Simulation summary

* wurtzite Al0.67Sc0.33N with Zn on 12.5% of the cation sites and compensating vacancies on 4.17% of the N sites, stress-free, one quasi-random Al26Sc16Zn6N46 cell, single domain: r2SCAN+rVV10 (remark: not checked against measurements) piezoelectric constant e33 2.50 C/m², piezoelectric constant e31 -0.60 C/m², piezoelectric constant e15 -0.24 C/m², piezoelectric constant e31,f of a clamped film -2.24 C/m²
* ZrO$_2$:Nd (Pca2₁, 6.25% cation-site substitution, 1.56% of O sites vacant for charge balance), one Zr$_{30}$Nd$_2$O$_{63}$ quasi-random supercell as a single-domain (111) film, equibiaxial strain of 0%, Voigt axes set with 1 on the long axis and 3 on the polarization vector counted from the fluorite structure: r2SCAN+rVV10 (remark: not checked against measurements) piezoelectric constant e33 -1.67 C/m², piezoelectric constant e31 -1.51 C/m², piezoelectric constant e32 -1.90 C/m², piezoelectric constant e15 -0.24 C/m², piezoelectric constant e24 0.71 C/m²
* polar orthorhombic (Pca2_1) Hf$_{0.5}$Zr$_{0.5}$O$_2$, Al on 6.25% of cation sites, Y on 6.25% of cation sites, compensating O vacancies on 3.12% of O sites, fully relaxed, one Hf$_{14}$Zr$_{14}$Al$_2$Y$_2$O$_{62}$ special quasirandom structure (SQS), single-domain, x_1 along the long axis and x_3 along P, with P referenced to fluorite: PBEsol (remark: not checked against measurements) piezoelectric constant e33 -1.81 C/m², piezoelectric constant e31 -0.87 C/m², piezoelectric constant e32 -1.46 C/m², piezoelectric constant e15 -0.30 C/m², piezoelectric constant e24 1.00 C/m²
* wurtzite AlN with Ca on 16.7% of the cation sites and Hf on 16.7% of the cation sites, (0001) film at +2% biaxial strain, one quasi-random Al32Ca8Hf8N48 cell, single domain: r2SCAN+rVV10 (remark: not checked against measurements) piezoelectric constant e33 2.23 C/m², piezoelectric constant e31 -0.55 C/m², piezoelectric constant e15 -0.18 C/m², piezoelectric constant e31,f of a clamped film -1.86 C/m²